We ran r2SCAN on Pt1 Ru1 Sc1 Zn1 in Pmmm and found that its quadrupole coupling size (Ru) is 69.3 MHz, its highest NQR line (Ru) is 20.3 MHz, its field gradient Vzz (Zn) is -1.86 ×10²¹ V/m², its field gradient's asymmetry (Zn) is 0.89, its quadrupole coupling size (Zn) is 5.50 MHz and its highest NQR line (Zn) is 1.48 MHz. When Cs1 H1 O4 S1 in P2_1/m is calculated with r2SCAN, the mean Bader charge (Cs) is 0.93 e, the mean Bader charge (H) is 0.66 e, the mean Bader charge (S) is 4.05 e and the mean Bader charge (O) is -1.41 e. When TaRuRhIr in Pmmm is calculated with r2SCAN, the volume is 15 Å³/atom. When CrSbS4 in C2/m is calculated with r²SCAN+rVV10, the energy above hull is 19 meV/atom, the cohesive energy is 3.72 eV/atom, the density is 3.98 g/cm³ and the formation energy with spin-orbit coupling is -0.569 eV/atom. We ran r2SCAN on Al1 Ni2 Si3 in C222_1 and found that its states at the Fermi level is 0.16 per eV per atom. We ran r²SCAN+rVV10 on ordered BaTe0.25Se0.75 in I4/mmm and found that its bulk modulus is 38 GPa. When Cl5 Eu1 Rb2 in Pnma is calculated with r²SCAN+rVV10, the band centre from the valence band top (filled shells, Cl 3p) is -1.13 eV. When Ga1 O6 Pr1 Te1 in P-31c is calculated with r2SCAN, the volume is 13 Å³/atom.